Simulation summary

Compound & Case & Theory & Remark & log10 θ_eq of the intact molecule at 250 °C, neglecting reactions \\
\hline
TiN (100), bare & (1-ethyl-1,4-cyclohexadiene)(ethylbenzene)ruthenium adsorbed on a full inhibitor layer of acetic acid (bound by AcOH → C2H3O2* + ½ H2; 5.6 per nm²), 1.78 nm² cell, gas at 10 Pa & transition-state theory on rev-vdW-DF2//r²SCAN+rVV10 & not checked against measurements; its electronic state is in doubt; with estimated vibrations & -11.7 \\